PBEsol run on SrMgLaIn, thin (110)-oriented layer, thickness ~14 Å, Cd replacing the outermost In atoms finished: ⟨dNN⟩ = 3.306 Å, thickness between the outermost atoms = 11.44 Å, substituent–host nearest-neighbor distance in the film = 3.246 Å
rev-vdW-DF2 run on Ge4Bi3SbS4Te6 [Cm] finished: hole effective mass (harmonic mean over directions) = 0.383 m₀, ΔE_mix vs. R3m Ge2Bi2S2Te3 and R3m Ge2Sb2S2Te3 = -2.085 meV per atom
HISS run on In3GaSe3S, Zn(Ga) (next to 1 In, 1 S and 2 Se) in a sheet, 1 out of 4 finished: ionization energy = 6.52 eV
HSE06 run on Ba2Sb2AsP3 [P1] finished: calculated band gap = 0.00 eV